crystal & symmetry & functional & remark & result \\
\hline
NbV & Cmmm & PBE & - & volume per atom 16 Å3/atom \\
In4N3F3 & C2 & LDA & doubtful: it includes the strain energy of another functional's geometry & E_f -1.1 eV per atom \\